AlVSe$_4$ (space group P2/m), 2D form, 2-layer-thick film / optB86b-vdW / net magnetic moment μ: 0.02 μ_B/atom
Heusler VMn$_2$Al, (110) facet, 6.1 Å thick film / GGA-PBEsol (remark: doubtful) / net magnetic moment μ: 0.79 μ_B/atom
platinum silicide, (010)-oriented slab, thickness ~7 Å, Co replacing the outermost Pt atoms / GGA-PBEsol / net magnetic moment μ: 0.04 μ_B/atom
Mn$_2$AlSb (space group P2$_1$), (001) facet, 4.9 Å thick film / revPBE / net magnetic moment μ: 1.59 μ_B/atom
Sr$_2$ZrRuO$_6$ (space group I4/m) / revTPSS / net magnetic moment μ: 0.20 μ_B/atom
FeB (space group Pnma), (001) surface, 4.0 Å film / GGA-PBEsol / net magnetic moment μ: 0.98 μ_B/atom
Ni$_2$TlS$_2$, (101)-oriented slab, thickness ~7 Å, O replacing the outermost S atoms / GGA-PBE / net magnetic moment μ: 0.40 μ_B/atom
Co, (111) film, about 8 Å thick / revPBE / net magnetic moment μ: 1.66 μ_B/atom